Simulation summary

With PBEsol (partly with r2SCAN force constants) + T-matrix and Boltzmann transport, we obtain for palladium at the silicon position (Pd_{Si}) in 4H-silicon carbide (hexagonal Si position in the 4H lattice, charge q = -1, 3 unpaired e⁻, free-carrier scattering omitted, defects at 1E20/cm3) (remark: the same calculation in r2SCAN missed its lab check on dopants that give free carriers; leaves out scattering by the defect's spin or reorientation; from a small supercell, whose images affect the defect strongly) an average phonon-defect scattering rate at 2 THz due to the mass difference only of 0.82 ns⁻¹, an average phonon-defect scattering rate at 3 THz due to the mass difference only of 6.3 ns⁻¹, an average phonon-defect scattering rate at 4 THz due to the mass difference only of 42 ns⁻¹, an average phonon-defect scattering rate at 6 THz due to the mass difference only of 290 ns⁻¹, an average phonon-defect scattering rate at 8 THz due to the mass difference only of 74 ns⁻¹ and an average phonon-defect scattering rate at 12 THz due to the mass difference only of 60 ns⁻¹.

Calculations on a calcium substitutional (Ca_{C}) in diamond (carbon) (defect charge -2, concentration 1e20 cm⁻³, carrier-phonon scattering not included) with PBEsol (partly with r2SCAN force constants) + T-matrix and Boltzmann transport (remark: the same calculation in r2SCAN missed its lab check on dopants that give free carriers; from a small supercell, whose images affect the defect strongly) yield an average phonon-defect scattering rate at 4 THz due to the mass difference only of 0.29 ns⁻¹, an average phonon-defect scattering rate at 6 THz due to the mass difference only of 1.9 ns⁻¹, an average phonon-defect scattering rate at 8 THz due to the mass difference only of 9.0 ns⁻¹, an average phonon-defect scattering rate at 12 THz due to the mass difference only of 170 ns⁻¹, an average phonon-defect scattering rate at 16 THz due to the mass difference only of 110 ns⁻¹ and an average phonon-defect scattering rate at 24 THz due to the mass difference only of 71 ns⁻¹.

Calculations on phosphorus at the oxygen position (P_{O}) in ZnInGaO4 (indium gallium zinc oxide) (R3m) (ordered cell, site: O (nearest neighbors 3 Ga, 1 Zn), charge state: +1, P off-site after relaxation, defect conc.: 1e20 cm^-3, carrier scattering excluded) with PBEsol (partly with r2SCAN force constants) + T-matrix and Boltzmann transport (remark: the same calculation in r2SCAN missed its lab check on dopants that give free carriers; the real, disordered material conducts heat much less well) yield an average phonon-defect scattering rate at 0.5 THz due to the mass difference only of 0.00028 ns⁻¹, an average phonon-defect scattering rate at 1 THz due to the mass difference only of 0.0044 ns⁻¹, an average phonon-defect scattering rate at 1.5 THz due to the mass difference only of 0.023 ns⁻¹, an average phonon-defect scattering rate at 2 THz due to the mass difference only of 0.063 ns⁻¹, an average phonon-defect scattering rate at 3 THz due to the mass difference only of 0.23 ns⁻¹ and an average phonon-defect scattering rate at 4 THz due to the mass difference only of 1.5 ns⁻¹.

With r2SCAN + T-matrix and Boltzmann transport, we obtain for gold at the gallium position (Au_{Ga}) in β-gallium oxide (octahedral Ga site, +2 charge state, free-carrier scattering neglected, defect concentration 1×10²⁰ cm⁻³) (remark: this method missed its lab check on dopants that give free carriers) an average phonon-defect scattering rate at 1.5 THz due to the mass difference only of 2.2 ns⁻¹, an average phonon-defect scattering rate at 2 THz due to the mass difference only of 13 ns⁻¹, an average phonon-defect scattering rate at 3 THz due to the mass difference only of 95 ns⁻¹, an average phonon-defect scattering rate at 4 THz due to the mass difference only of 53 ns⁻¹ and an average phonon-defect scattering rate at 6 THz due to the mass difference only of 28 ns⁻¹.